Computed values

## Cd₂PbSe₃ (C2/c), (010) facet, 6.2 Å film
HSE12 results
CBM depth below vacuum: 3.8 eV

## Ga₄InPSb₄ (R3m), (112̄0) facet, 8.6 Å film
BLYP results
CBM depth below vacuum: 3.5 eV

## Cu₂Ac₂O₅ (C2/m), (110) facet, 7.8 Å film
DFT (PBEsol) results
CBM depth below vacuum: 2.8 eV

## HgCdBeTe₃ (Cm), (010) facet, 8.7 Å film
r2SCAN meta-GGA results
CBM depth below vacuum: 3.6 eV

## SrTeO4 (C2/c), (001) surface, 4.1 Å film
DFT (PBEsol) results
CBM depth below vacuum: 4.1 eV

## CaSrGe (P4/nmm), (100) facet, 17.1 Å film
DFT (PBEsol) results
CBM depth below vacuum: 2.7 eV

## plutonium trichloride (P6₃/m), (0001) facet, 10.4 Å film
LDA+U+SOC results
CBM depth below vacuum: 4.0 eV

## Al₃Ga₂As₄Sb (Imm2), (010) facet, 6.1 Å film
HISS results
CBM depth below vacuum: 4.8 eV

## Mg2Pb3S4Se (R-3m), (11-20) surface, 8.0 Å film
HSE06 hybrid DFT results
remark: doubtful: the cells may differ in a second way, such as a distortion that only some of them made, so their differences needn't come from the stated change
CBM depth below vacuum: 3.0 eV

## MnRb₂I₆ (Fm3̄m), (111) facet, 6.4 Å film
HISS results
CBM depth below vacuum: 5.8 eV

## TlSe-type InKS₂ (I4/mcm), (101) facet, 12.6 Å film
DFT-LDA results
CBM depth below vacuum: 2.8 eV

## Al₂Ga₂NP₃ (R3m), (112̄0) facet, 9.2 Å film
r²SCAN+D3(BJ) results
CBM depth below vacuum: 4.0 eV

## zinc orthostannate (Cmmm), (110) facet, 4.8 Å film
DFT-LDA results
CBM depth below vacuum: 4.8 eV
expt.: Zn2SnO4 (Fd-3m): electron affinity 4.33 eV

## hexagonal lanthanum bromide, (0001) facet, 15.6 Å film
HSE06 hybrid DFT results
CBM depth below vacuum: 2.7 eV

## Pb2SeTe (I41/amd), (101) surface, 11.2 Å film
HISS results
CBM depth below vacuum: 3.6 eV

## Sn₄ZrS₁₀, point defect P_S (site 2 of 5) in a sheet, 1 in 20
HISS results
remark: doubtful
CBM depth below vacuum: 5.7 eV

## Sr₂SbBr (I4₁/amd), (110) facet, 9.2 Å film
HSE06 hybrid DFT results
CBM depth below vacuum: 2.5 eV

## VCrCsCl₆ (P312), (112̄0) facet, 6.2 Å film
r2SCAN meta-GGA results
CBM depth below vacuum: 5.0 eV

## NiSn₂F₆, free-standing 2D crystal
HSE12 results
CBM depth below vacuum: 2.5 eV

## BiHgAs (P3m1), (112̄0) facet, 6.1 Å film
HISS+SOC results
remark: doubtful: this k-mesh is coarse for a metal
CBM depth below vacuum: 3.9 eV

## Rb₂TeO₂F₄ (C2/m), (110) facet, 20.7 Å film
r2SCAN meta-GGA results
CBM depth below vacuum: 2.1 eV

## CaSnO3, (110) film, about 12 Å thick (on the ordered crystal's own axes), with Pb for the outermost Ca
HISS results
CBM depth below vacuum: 3.1 eV

## silicon monoselenide (Cmc2₁), free-standing 2D crystal, 2 layers
vdW-DF-cx results
CBM depth below vacuum: 4.0 eV

## BiCdBaF, (100)-oriented film, about 9 Å thick (on the ordered crystal's own axes), with Sb for the outermost Bi
AM05 results
CBM depth below vacuum: 1.7 eV

## RbUAuSe3 (Cmcm), (110) surface, 4.0 Å film
DFT-LDA results
CBM depth below vacuum: 3.8 eV

## zinc molybdate (P2/c), (110) facet, 10.8 Å film
r2SCAN meta-GGA results
CBM depth below vacuum: 5.7 eV

## Hf3Ti2S4Se6 (Cm), sheet, 2 layers
mBEEF results
CBM depth below vacuum: 5.6 eV

## Ba₂GeO₂Te₂ (P2₁/m), (110) facet, 9.3 Å film
r2SCAN meta-GGA results
CBM depth below vacuum: 2.0 eV

## Na₄OI₂ (I4/mmm), (100) facet, 9.3 Å film
r²SCAN+D4 results
CBM depth below vacuum: 1.8 eV

## B₃NPAs (Cm), (010) facet, 8.9 Å film
optB88-vdW results
CBM depth below vacuum: 4.3 eV

## NaLuSe2 (R-3m), (11-20) surface, 4.0 Å film
sX-LDA results
CBM depth below vacuum: 3.2 eV

## ZrBaN₂ (P4/nmm), (100) facet, 4.1 Å film
HLE17 results
CBM depth below vacuum: 1.4 eV